| Crystal | Space group | System | Functional | Remark | Result |
|---|---|---|---|---|---|
| Hg2Ga2Se3Te | R3m | on the lattice of In2Ga2Se3Te | HSE06+D3(BJ) | doubtful | calculated smallest direct gap 0.786 eV |
| Li3Ba2SrP3 | R32 | - | HSE06 | - | calculated band gap 1.47 eV |
| Pt2Ta | I4/mmm, tetragonal | - | PBEsol | - | formation energy -0.75 eV per atom |
| In2SeSn | I-42d, tetragonal | - | PET-OMAD-S (machine-learned potential) | - | lowest optical phonon at the zone centre (negative if imaginary) 31.53 cm⁻¹; mean lattice thermal conductivity at 300 K 2.608 W/(m K); lattice thermal conductivity across the c axis at 300 K 2.702 W/(m K); lattice thermal conductivity along the c axis at 300 K 2.421 W/(m K); mean lattice thermal conductivity at 300 K with a single isotope of each element 2.624 W/(m K) |